Calculated properties

formula & space group & functional & result \\
\hline
rhombohedral YZrN2 & #166 & PBEsol & C13 125.9 GPa; C33 414.1 GPa; C44 170.1 GPa; Drude ħω_p (rms average over x, y and z) 6.207 eV; intraband plasma frequency ωp (E ∥ ab) 6.098 eV; c-axis Drude plasma frequency 6.418 eV \\
tetragonal Sr2GaO3H & #107 & PBEsol & C13 65.21 GPa; C33 140.8 GPa; C44 50.07 GPa; Poisson's ratio νH in the Hill approximation 0.270; speed of sound (longitudinal, polycrystalline) 5.786 km/s; polycrystalline transverse sound velocity 3.247 km/s \\
rhombohedral Al2CO & #166 & PBEsol & C13 84.76 GPa; C33 406.4 GPa; C44 108.2 GPa; Poisson's ratio νH in the Hill approximation 0.229; speed of sound (longitudinal, polycrystalline) 10.35 km/s; polycrystalline transverse sound velocity 6.135 km/s \\
tetragonal MgY2SiN4 & #121 & PBEsol & C13 116.2 GPa; C33 117.2 GPa; C44 44.50 GPa; Poisson's ratio νH in the Hill approximation 0.383; speed of sound (longitudinal, polycrystalline) 6.247 km/s; polycrystalline transverse sound velocity 2.721 km/s \\
InScO2 & R-3m & LDA & C13 105.4 GPa; C33 296.8 GPa; C44 34.57 GPa; Poisson's ratio νH in the Hill approximation 0.342; speed of sound (longitudinal, polycrystalline) 6.004 km/s; polycrystalline transverse sound velocity 2.941 km/s \\
rhombohedral ScInAl2N4 & #166 & PBEsol & C13 93.50 GPa; C33 491.4 GPa; C44 133.0 GPa; Poisson's ratio νH in the Hill approximation 0.229; speed of sound (longitudinal, polycrystalline) 8.701 km/s; polycrystalline transverse sound velocity 5.159 km/s \\
rhombohedral Mg2HgO3 & #166 & PBEsol & C13 59.20 GPa; C33 389.3 GPa; C44 5.78 GPa; Poisson's ratio νH in the Hill approximation 0.375 \\
tetragonal NbW3 & #123 & HSE06 & C13 183.6 GPa; C33 497.0 GPa; C44 114.0 GPa; Poisson's ratio νH in the Hill approximation 0.306; speed of sound (longitudinal, polycrystalline) 5.300 km/s; polycrystalline transverse sound velocity 2.804 km/s \\
rhombohedral MgCd6SeTe6 & #160 & PBEsol & C13 28.05 GPa; C33 67.27 GPa; C44 12.20 GPa; Poisson's ratio νH in the Hill approximation 0.347; speed of sound (longitudinal, polycrystalline) 3.298 km/s; polycrystalline transverse sound velocity 1.596 km/s \\
tetragonal MnFe2CuN & #123 & PBEsol & C13 151.4 GPa; C33 390.1 GPa; C44 78.32 GPa; maximum site-projected spin moment 1.632 μB; Poisson's ratio νH in the Hill approximation 0.332; speed of sound (longitudinal, polycrystalline) 6.460 km/s \\
tetragonal BaCo2Sn2 & #139 & PBEsol & C13 49.07 GPa; C33 77.37 GPa; C44 19.51 GPa; maximum site-projected spin moment 0.470 μB; Poisson's ratio νH in the Hill approximation 0.335; speed of sound (longitudinal, polycrystalline) 3.545 km/s \\
rhombohedral CdSiCl6 & #148 & SG4 & C13 20.89 GPa; C33 68.25 GPa; C44 18.36 GPa; Poisson's ratio νH in the Hill approximation 0.257; speed of sound (longitudinal, polycrystalline) 3.865 km/s; polycrystalline transverse sound velocity 2.210 km/s \\
tetragonal Mo2RuNi & #123 & PBEsol & C13 215.3 GPa; C33 435.3 GPa; C44 173.0 GPa; Poisson's ratio νH in the Hill approximation 0.303; speed of sound (longitudinal, polycrystalline) 6.518 km/s; polycrystalline transverse sound velocity 3.468 km/s \\
tetragonal Fe5S4 & #87 & PBEsol & C13 109.1 GPa; C33 284.7 GPa; C44 88.48 GPa; highest phonon frequency at q = 0 for the cell used in the calculation 464.2 1/cm; maximum site-projected spin moment 0.931 μB; Poisson's ratio νH in the Hill approximation 0.295 \\
tetragonal Na2ZnSiSe4 & #121 & N12 & C13 12.09 GPa; C33 94.23 GPa; C44 14.33 GPa; Poisson's ratio νH in the Hill approximation 0.293 \\
ScCuSe2 & P-421m & GAM & C13 41.58 GPa; C33 66.83 GPa; C44 29.11 GPa; Poisson's ratio νH in the Hill approximation 0.302; speed of sound (longitudinal, polycrystalline) 4.083 km/s; polycrystalline transverse sound velocity 2.175 km/s \\